First-principles data

Task: estimate the PBEsol result for P42/nmc tetragonal Hf0.5Zr0.5O2 containing 6.25% titanium on the metal sites (epitaxially strained to the (111) plane of the polar phase at -1% biaxial strain, in its own lowest-energy orientation, single Hf15Zr15Ti2O64 SQS) (remark: not checked against measurements; the tetragonal cell is distorted, and is tetragonal only on average).
Answer: smallest pseudocubic lattice constant 5.067 Å, intermediate edge length of the pseudocubic cell 5.089 Å and longest pseudocubic lattice parameter 5.214 Å

Task: estimate the PBEsol at r2SCAN's lattice result for a H–O defect pair (H_i–O_i) in silicon (charge state -1, Cs symmetry).
Answer: H–Si bond length at the defect (64-site supercell, single k-point) 1.677 Å and minimum O-Si bond distance at the defect in the 64-site cell with one k-point 1.622 Å

Q: What does HSE06 + one-dimensional multiphonon theory give for a carbon divacancy (V_C–V_C) in 4H-silicon carbide (P63mc) (both defects at cubic (k) sites of the C sublattice, net magnetic moment 1 μB when the charge is -1 and 0 μB when it is -2) (remark: such values missed their lab check badly, and real capture can be far faster)?
A: The electron capture cross section by direct multiphonon emission at room temperature for the defect in charge state -1 is 1e-16 cm², the electron capture cross section by direct multiphonon emission at 150 K for the defect in charge state -1 is 3.2e-17 cm², the electron capture cross section by direct multiphonon emission at 450 K for the defect in charge state -1 is 1.5e-16 cm², the nonradiative electron capture coefficient at room temperature, direct multiphonon emission, for a center initially in charge state -1 is 2e-09 cm³/s and the E_σ for electron capture near 300 K, initial charge state q = -1 is 0.03 eV.

Q: What does ωB97M-V//ωB97X-D3(BJ) give for the reactant complex of the gas-phase abstraction Ru(CH2CHCHCH2)(PhEt) + H → Ru(cyclo[C(CH2CH2)CHCHCHCHCH])(CH2CHCHCH2) + H2 (doublet; PhEt: ethylbenzene) (remark: not checked against measurements)?
A: The enthalpy at 298 K with respect to the infinitely separated reactants is -82.1 kJ mol⁻¹.

Task: estimate the r2SCAN result for an O atom (bonded to 4 In; 3.08 Å from the defect) at an O vacancy holding two H (charge +2; as one H on metal and a hydroxyl; the missing O was bonded to 3 In and 1 Zn; nearest metals Zn at 1.8 Å, In at 2.1 Å, In at 2.4 Å, In at 2.4 Å and Ga at 3.8 Å) in amorphous 2:1:1 indium-gallium-zinc oxide (remark: not checked against measurements; a learned potential made the glass; without the cell's charged background, about 0.2 eV higher per unit of positive charge; with the core hole its sign may differ).
Answer: initial-state O 1s core-level binding energy shift relative to the O average in the defect-free film 0.25 eV and O 1s binding energy shift in the initial-state approximation, relative to the same atom without the defect 0.18 eV

Task: estimate the rev-vdW-DF2 result for the reaction CCN* → C2* + N* on Ir(111) (remark: not checked against measurements).
Answer: reaction energy relative to isolated adsorbed species, without coadsorbate interactions 0.58 eV

Task: estimate the harmonic transition-state theory on r2SCAN+rVV10//rev-vdW-DF2 result for the cleavage of the Ni–CH3C(O)CHC(CH2)O bond in Ni(CH3C(O)CHC(CH2)O)(acac)* to form Ni(acac)* and CH3C(O)CHC(CH2)O* on Ni/Si-terminated NiSi(111) (acac: acetylacetonate) (remark: the same calculation in rev-vdW-DF2 missed its lab check on barriers; the surface itself rearranges; close to its periodic image, so may depend on the cell's size; the barrier may be too low, as DFT didn't follow the whole path).
Answer: base-10 logarithm of the per-site reverse rate constant in s⁻¹ at 300 °C and unit coverages -1.5

Task: estimate the DD-RSH-CAM result for a Cr interstitial (Cr_i) in α-aluminum fluoride.
Answer: minimum Cr–F interatomic distance in charge state +2 2.03 Å, minimum Cr–F interatomic distance in charge state +1 2.24 Å, minimum Cr–F interatomic distance in charge state -2 2.05 Å and minimum Cr–F interatomic distance in charge state -3 1.98 Å

Task: estimate the ωB97M-V/C-PCM//B3LYP-D4 result for the aqueous cleavage of the Si-O bond of SiF2-O in the ring SiF2O(SiH2O)2 (a cluster model of strained SiO2) by F⁻ (extra explicit waters: 3, etchant: 1 M, mechanism: associative) (remark: this method missed its lab check).
Answer: overall free-energy barrier ΔG‡ (25 °C, largest climb from the reactants or any earlier minimum) 42.2 kJ mol⁻¹ and log10 of the per-bond transition state theory rate in s⁻¹ at 25 °C in 1 M etchant 5.4

Q: What does rev-vdW-DF2 give for the reaction BC* → B* + C* on Ru(10-15) (remark: not checked against measurements)?
A: The reaction energy relative to isolated adsorbed species, without coadsorbate interactions is -0.14 eV.

Q: What does HSE06 give for an Au-for-Ga substitution (Au_Ga) in gallium phosphide (N↑ − N↓ equivalent to 3 μB at q = +1 and 2 μB at q = 0) (remark: the spin is unsure; such values missed their lab check)?
A: The full width at half maximum of the emission band at 0 K for electron capture at charge +1 is 0.13 eV.

Task: estimate the HISS + transition-state theory with r2SCAN prefactors result for an O vacancy in amorphous In-Ga-Zn oxide (In:Ga:Zn = 10:1:1) (177-atom sample no. 3) (remark: a learned potential made the glass; not checked against measurements; the highest saddle's energy is only estimated; corrected for the glass's own relaxation).
Answer: activation energy of the defect diffusion coefficient, charge +2, 100–400 °C 1.48 eV and common logarithm of the pre-exponential diffusion constant D₀ in cm² s⁻¹, charge state +2, 100 to 400 °C -1.3

Task: estimate the HSE06 on r2SCAN geometries result for a Zn atom (bonded to 4 O at 1.91 to 2.09 Å) in amorphous In-Ga-Zn oxide (In:Ga:Zn = 2:2:1) (defect-free, quenched sample 6) (remark: such values missed their lab check; a learned potential made the glass; the sign means little, as η is near 1).
Answer: electric quadrupole interaction constant C_Q(⁶⁷Zn) 20.3 MHz

Q: What does B2GP-PLYP-D3(BJ)//ωB97X-D3(BJ) give for the reaction ScCl2(SH)(g) + e⁻ → ScCl2(g) + SH⁺(g) + 2e⁻ (remark: not checked against measurements)?
A: The E_th (thermochemical, 0 K) is 14.39 eV.

Q: What does r2SCAN+rVV10 give for a free-standing ZrO2 slab (parent phase: non-polar orthorhombic Pbcn, orientation: (001), cation layers: 6) (Miller indices referred to a 5.0 × 5.6 × 5.2 Å cell, 1 H2O adsorbed per 28 Å² surface cell on each side) (remark: not checked against measurements; the Pbcn crystal isn't quite a minimum; it may have no barrier to the lower form; only metastable)?
A: The d_1,2 (cation layers numbered from the surface, mean of both surfaces) is 2.548 Å, the d_2,3 (cation layers numbered from the surface, mean of both surfaces) is 2.686 Å and the d_3,4 (cation layers numbered from the surface, mean of both surfaces) is 2.433 Å.

Task: estimate the r2SCAN+rVV10 result for Ta(NtBu)(NEt2)3 adsorbed on amorphous Al2O3 with 7.2 F per nm² (coverage 0.45 per nm², intact) (remark: not checked against measurements; one small patch, and a learned potential made the glass; the surface is metastable, as it has a lower form; a bond of the surface opens).
Answer: energy of adsorption, negative when adsorption is favorable -2.33 eV

Q: What does HSE06 on r2SCAN geometries give for an H atom (neighbours Zn at 1.70 Å (which has 4 O); nearest O at 2.25 and 2.33 Å) with the most spin in its sphere at interstitial H (charge 0; as H on metal; nearest metals Zn at 1.7 Å, In at 2.5 Å, In at 2.7 Å, Zn at 2.9 Å and In at 3.1 Å) in amorphous 4:1:1 indium-gallium-zinc oxide (remark: a learned potential made the glass; the structure isn't a minimum in HSE06; this form is never the stable one in HSE06)?
A: The one-third of the trace of the ¹H hyperfine tensor is 969 MHz, the ¹H hyperfine coupling tensor principal component (smallest in magnitude) is 968 MHz, the principal ¹H hyperfine coupling constant of intermediate magnitude is 969 MHz and the ¹H hyperfine coupling tensor principal component (largest in magnitude) is 971 MHz.

Q: What does DD-PBE0 on HSE06 geometries give for an Y-for-Si substitution (Y_Si) in beta-silicon nitride (P63/m) (charge 0, spin 1/2, about Cs symmetry, nucleus: Si with 4 N at 1.70 to 1.73 Å, 1.73 Å from the atom with the most spin) (remark: the isotropic part lacks core polarization)?
A: The Fermi-contact hyperfine coupling a for silicon-29 is 23.9 MHz and the anisotropic HF interaction constant b for ²⁹Si (defined by A∥ = a + 2b) is 0.40 MHz.

Q: What does rev-vdW-DF2//r2SCAN+rVV10 give for the reaction Cu(NH3)2* + 2 Cl* → Cu vacancy + CuCl2(NH3)2(g) at a top Cu atom (originally bonded to 4 Cl) on CuCl2(001) (periodic surface cell, 1.67 nm² in area) (remark: not checked against measurements; a lower magnetic state may exist; a state may be metastable; its electronic state is in doubt)?
A: The energy to desorb the etch product is 1.58 eV.

Q: What does transition-state theory on CCSD(T)//PBE0-D3(BJ) give for the gas-phase reaction VF4 + H2O → VF3(OH) + HF (remark: not checked against measurements; the barrier from the reactants' complex may be much higher)?
A: The lg(k′/s⁻¹) at 200 °C and 100 Pa coreactant partial pressure, pseudo-first-order is 0.1, the lg(k′/s⁻¹) at 300 °C and 100 Pa coreactant partial pressure, pseudo-first-order is 0.6 and the lg(k′/s⁻¹) at 400 °C and 100 Pa coreactant partial pressure, pseudo-first-order is 0.9.

Task: estimate the ωB97M-V//ωB97X-D3(BJ) result for the gas-phase dissociative ionization e⁻ + YCl2(NEtMe) → YCl2 + NEtMe⁺ (rearranged) + 2 e⁻ (remark: not checked against measurements).
Answer: E_th (thermochemical, 0 K) 8.99 eV

Task: estimate the a collision-limit estimate on CCSD(T)//PBE0-D3(BJ) result for the gas-phase reaction Hf(MeCp)Br3 → Hf(MeCp)Br2 + Br (remark: not checked against measurements).
Answer: log₁₀ of the upper-bound high-pressure-limit rate coefficient in s⁻¹ at 200 °C -29.3, log₁₀ of the upper-bound high-pressure-limit rate coefficient in s⁻¹ at 300 °C -21.2 and log₁₀ of the upper-bound high-pressure-limit rate coefficient in s⁻¹ at 400 °C -15.5

Q: What does BEEF-vdW on rev-vdW-DF2 geometries give for an ordered monolayer of the silanetriol C6H8O3Si (O-H* + R-Si(OH)3 → O-Si(OH)2R* + H2O, R = phenyl) on (0001) plane of low quartz (α-SiO2) with a silanol number of 9.7 OH/nm² (all geminal) (3.25 molecules per square nanometre, with 2 in the computational cell) (remark: this kind of calculation missed its lab check; such changes were mostly too negative; the silanes aren't cross-linked)?
A: The work function shift ΔΦ on coating (vacuum-level step, excluding band bending) is -1.46 eV.

Task: estimate the rev-vdW-DF2 result for a cluster of 5 gold atoms on an octahedrally coordinated (1T) HfS2 monolayer (not reacted with the substrate) (remark: the same calculation in r2SCAN+rVV10 missed its lab check; the flat form isn't level).
Answer: energy of the heaped or upright form less the flat-lying form -0.58 eV